compound & case & method & remark & result \\
\hline
low-cristobalite SiO2(101) with 4.9 single silanol groups per square nanometre & reaction O-AlMe2* + N2O → O-AlMe(OMe)* + N2 (oxidant's insertion; following O-H* + AlMe3 → O-AlMe2* + CH4; the grafted Al is bonded to one O and one OH of the surface), 1.63 nm² surface cell & transition-state theory on r2SCAN+rVV10 & not checked against measurements & log10 r (r in s⁻¹ per free site), from the gas phase at 1 Torr and 100 °C -15.2; log10 r (r in s⁻¹ per free site), from the gas phase at 1 Torr and 200 °C -11.3; log10 r (r in s⁻¹ per free site), from the gas phase at 1 Torr and 300 °C -8.7; log10 r (r in s⁻¹ per free site), from the gas phase at 1 Torr and 400 °C -6.9; lg(k/s⁻¹), adsorbed state → TS, at 100 °C -9.1; lg(k/s⁻¹), adsorbed state → TS, at 200 °C -4.4 \\
Si(001)-(2×1) with all other surface sites capped by H & reaction SbH3(g) → SbH2* + H* (dissociative adsorption) at the two atoms of one dimer (bare Si and bare Si), 2.36 nm² surface cell & transition-state theory on HSE06-D3(BJ)//r2SCAN+rVV10 with a CCSD(T) cluster correction & r2SCAN+rVV10 missed its lab check on barriers & log10 r (r in s⁻¹ per free site), from the gas phase at 1 Torr and 400 °C 4.2; log10 r (r in s⁻¹ per free site), from the gas phase at 1 Torr and 600 °C 3.9; log10 r (r in s⁻¹ per free site), from the gas phase at 1 Torr and 800 °C 3.8; log10 r (r in s⁻¹ per free site), from the gas phase at 1 Torr and 1000 °C 3.7; lg(k/s⁻¹), adsorbed state → TS, at 400 °C 9.4; lg(k/s⁻¹), adsorbed state → TS, at 600 °C 10.2 \\